DFT results

Calculations on the surface reaction SiBrCl₂(a) → SiCl₂(a) + Br(a) on the Si termination of HfSi(210) (unit cell axes b < c < a) with RPBE//rev-vdW-DF2 (remark: not checked against measurements) yield a reaction energy (each species adsorbed separately) of -0.22 eV.